Computed values

Pt2NiCuAl6 (P3m1), neutral V_Al center (next to 3 Ni and 3 Pt), 30-atom cell / PBEsol / D(E) averaged from about 0.4 eV below to about 0.4 eV above EF 0.264 states/eV per atom
Pt3S3TeSe2 (Cm) / LDA (remark: doubtful: it includes the strain energy of another functional's geometry) / mixing enthalpy with respect to Cm PtSSe and Cm PtSTe -1.800 meV/atom